DFT results

amorphous-phase InGaZnO4, In atom (bonded to 6 O; 3.99 Å from the defect) at an O vacancy holding two H (charge 0; as two H on metals; the missing O was bonded to 3 In and 1 Zn; nearest metals In at 1.8 Å, Zn at 2.0 Å, In at 2.2 Å, In at 2.6 Å and Ga at 3.5 Å) / r2SCAN (remark: not checked against measurements; a learned potential made the glass; includes a lasting rearrangement of the glass; with the core hole its sign may differ) / ΔE_B(In 1s, initial state) with respect to the pristine-film In average: -0.14 eV / initial-state In 1s core-level shift (CLS) from the same atom's binding energy in the pristine structure: -0.19 eV